First-principles data

## amorphous In-Ga-Zn-O (In:Ga:Zn = 1:3:6), Zn atom (neighbours O at 1.94, 1.94, 2.02 and 2.27 Å; nearest metal Ga at 3.01 Å; 4.87 Å from the defect) at an O vacancy (charge +1; the missing O was bonded to 1 Ga and 2 Zn; nearest metals Zn at 1.6 Å, Ga at 1.8 Å, Zn at 2.4 Å, Zn at 2.6 Å and Ga at 2.8 Å)
LAK on r2SCAN geometries results
remark: not checked against measurements; a learned potential made the glass; the isotropic part lacks core polarization; this form is never the stable one in HSE06
isotropic ⁶⁷Zn hyperfine coupling: 7.6 MHz
principal ⁶⁷Zn hyperfine value (smallest in size): 6.4 MHz
principal ⁶⁷Zn hyperfine value (middle in size): 7.4 MHz
principal ⁶⁷Zn hyperfine value (largest in size): 8.9 MHz

## a-InGaZnO4 model prepared by cooling at 270 K/ps, Zn atom (neighbours O at 1.97, 1.98, 2.07 and 2.10 Å; nearest metal Ga at 2.83 Å; 4.38 Å from the defect) at an O vacancy (charge +1; the missing O was bonded to 1 In, 1 Ga and 2 Zn; nearest metals Ga at 1.6 Å, Zn at 2.1 Å, In at 2.3 Å, Zn at 2.7 Å and Ga at 3.4 Å)
LAK on r2SCAN geometries results
remark: not checked against measurements; a learned potential made the glass; the structure isn't a minimum in HSE06; the isotropic part lacks core polarization; this form is never the stable one in HSE06
isotropic ⁶⁷Zn hyperfine coupling: 9.1 MHz
principal ⁶⁷Zn hyperfine value (smallest in size): 8.8 MHz
principal ⁶⁷Zn hyperfine value (middle in size): 9.2 MHz
principal ⁶⁷Zn hyperfine value (largest in size): 9.4 MHz

## amorphous Ga-Zn oxide (Ga:Zn = 1:5), Zn atom (neighbours O at 1.85, 1.93 and 1.96 Å; nearest metal Ga at 2.73 Å; 2.16 Å from the defect) at an O vacancy (charge +1; the missing O was bonded to 4 Zn; nearest metals Zn at 1.8 Å, Zn at 2.0 Å, Zn at 2.2 Å, Zn at 2.7 Å and Zn at 3.6 Å)
LAK on r2SCAN geometries results
remark: not checked against measurements; a learned potential made the glass; the isotropic part lacks core polarization; this form is never the stable one in HSE06
isotropic ⁶⁷Zn hyperfine coupling: 6.1 MHz
principal ⁶⁷Zn hyperfine value (smallest in size): 2.3 MHz
principal ⁶⁷Zn hyperfine value (middle in size): 4.8 MHz
principal ⁶⁷Zn hyperfine value (largest in size): 11.1 MHz

## amorphous In-Ga-Zn-O (In:Ga:Zn = 1:1:2), Zn atom (neighbours O at 1.94, 1.97, 1.99 and 2.08 Å; nearest metal Ga at 2.77 Å; 3.69 Å from the defect) at an O vacancy (charge +1; the missing O was bonded to 2 In and 1 Ga; nearest metals Ga at 1.8 Å, In at 2.2 Å, In at 2.2 Å, Ga at 3.3 Å and Ga at 3.5 Å)
LAK on r2SCAN geometries results
remark: not checked against measurements; a learned potential made the glass; it may ionize in a larger cell; the isotropic part lacks core polarization; this form is never the stable one in HSE06
isotropic ⁶⁷Zn hyperfine coupling: 19.5 MHz
principal ⁶⁷Zn hyperfine value (smallest in size): 18.7 MHz
principal ⁶⁷Zn hyperfine value (middle in size): 19.5 MHz
principal ⁶⁷Zn hyperfine value (largest in size): 20.2 MHz

## amorphous Ga-Zn oxide (Ga:Zn = 2:1), Zn atom (neighbours O at 1.92, 1.96, 1.97 and 1.99 Å; H at 1.77 Å; nearest metal Ga at 2.91 Å; 1.77 Å from the defect) at an O vacancy holding two H (charge +1; as two H on metals; the missing O was bonded to 2 Ga and 2 Zn; nearest metals Ga at 2.2 Å, Zn at 2.4 Å, Ga at 2.4 Å, Zn at 2.6 Å and Ga at 3.6 Å)
LAK on r2SCAN geometries results
remark: a learned potential made the glass; the isotropic part lacks core polarization; this form is never the stable one in HSE06
isotropic ⁶⁷Zn hyperfine coupling: -40.7 MHz
principal ⁶⁷Zn hyperfine value (smallest in size): -25.1 MHz
principal ⁶⁷Zn hyperfine value (middle in size): -39.0 MHz
principal ⁶⁷Zn hyperfine value (largest in size): -58.1 MHz

## amorphous gallium-zinc oxide (1:1 Ga:Zn), Zn atom (neighbours O at 1.98, 2.00, 2.04 and 2.05 Å; H at 2.03 Å; nearest metal Ga at 2.82 Å; 1.9 Å from the defect) at an O vacancy holding one H (charge 0; as H on metal; the missing O was bonded to 2 Ga and 1 Zn; nearest metals Zn at 1.9 Å, Ga at 1.9 Å, Ga at 2.3 Å, Zn at 3.3 Å and Ga at 3.3 Å)
r²SCAN results
remark: not checked against measurements; a learned potential made the glass; the isotropic part lacks core polarization; this form is never the stable one in HSE06
isotropic ⁶⁷Zn hyperfine coupling: 8.3 MHz
principal ⁶⁷Zn hyperfine value (smallest in size): 7.0 MHz
principal ⁶⁷Zn hyperfine value (middle in size): 7.5 MHz
principal ⁶⁷Zn hyperfine value (largest in size): 10.3 MHz

## amorphous indium-zinc oxide (1:5 In:Zn), Zn atom (neighbours O at 1.92, 1.99 and 2.06 Å; nearest metal Zn at 2.99 Å; 1.9 Å from the defect) at an O vacancy (charge +1; the missing O was bonded to 4 Zn; nearest metals Zn at 1.8 Å, Zn at 1.9 Å, Zn at 2.0 Å, Zn at 2.5 Å and Zn at 3.2 Å)
LAK on r2SCAN geometries results
remark: not checked against measurements; a learned potential made the glass; the isotropic part lacks core polarization; this form is never the stable one in HSE06
isotropic ⁶⁷Zn hyperfine coupling: 110 MHz
principal ⁶⁷Zn hyperfine value (smallest in size): 101 MHz
principal ⁶⁷Zn hyperfine value (middle in size): 104 MHz
principal ⁶⁷Zn hyperfine value (largest in size): 126 MHz

## amorphous In-Ga-Zn oxide (In:Ga:Zn = 1:1:4), Zn atom (neighbours O at 1.94, 1.94 and 1.95 Å; H at 1.72 Å; nearest metal Zn at 3.00 Å; 1.72 Å from the defect) at interstitial H (charge 0; as H on metal; nearest metals Zn at 1.7 Å, Zn at 1.8 Å, Ga at 3.1 Å, Ga at 3.2 Å and Zn at 3.7 Å)
LAK on r2SCAN geometries results
remark: a learned potential made the glass; the structure isn't a minimum in HSE06; the isotropic part lacks core polarization; this form is never the stable one in HSE06
isotropic ⁶⁷Zn hyperfine coupling: 6.8 MHz
principal ⁶⁷Zn hyperfine value (smallest in size): 0.4 MHz
principal ⁶⁷Zn hyperfine value (middle in size): -7.0 MHz
principal ⁶⁷Zn hyperfine value (largest in size): 26.9 MHz